Computed values

1. α-quartz silica (P3_221), F(O)-F(O), charge -1, spin 1/2, about C1 symmetry, nucleus: F with 1 Si at 1.65 Å, part of the defect, 1.65 Å from the atom with the most spin: r²SCAN on HSE06 geometries (remark: this charge is never the stable one; in a test radical the isotropic part was over 25% off the all-electron value) a_iso(¹⁹F) 19.0 MHz, anisotropic ¹⁹F hyperfine constant b (A∥ = a + 2b) 41.1 MHz